First-principles data

We ran DFT-r2SCAN on Hf5 N4 Sn2 [P6₃/mmc] and found that its crystal density is 12.16 g/cm3, its E_coh is 6.62 eV atom⁻¹ and its electronic DOS g(E_F) is 0.343 per eV per atom.

As measured, Nb2O5 (phase not stated) has a band gap of 3.4 eV (approximate). We ran G0W0 from r2SCAN on R-Nb₂O₅ [C2/m] and found that its bandgap calculated with G0W0 is 3.93 eV.

We ran DFT-r2SCAN on La2Y5Hf6N15 [C2/m] and found that its total magnetic moment per atom is 0.00 μB per atom.

When Ca4 Mg1 O5 [R3̄m] is calculated with DFT-r2SCAN, the enthalpy of formation is -3.13 eV atom⁻¹.

When the (001) face of Cu1 In3 P2 S2 [P4̄m2] is calculated with the study of adsorption in HSE06 (starting from r2SCAN's structures), the HSE06 adsorption energy of CO is -0.32 eV.

When Cu at infinite dilution in C3 Hf2 N2 Ti1 Zr2 [C2/m] is calculated with DFT-PBEsol, the solution energy of Cu is 2.36 eV, the ΔH_sol(Cu) at saturation is 2.36 eV, the relaxation volume of the Cu solute is 8.3 Å³ and the enthalpy of solution at saturation relative to that from the pure element is 0.00 eV.

We ran DFT-HSE06 on Mg5 O7 Zn2 [C2/m] and found that its mean atomic volume is 9.4 Å^3/atom.

We ran DFT-r2SCAN on Ca3 Dy2 K1 Ru6 Si6 [P4mm] and found that its enthalpy of formation is -0.74 eV atom⁻¹.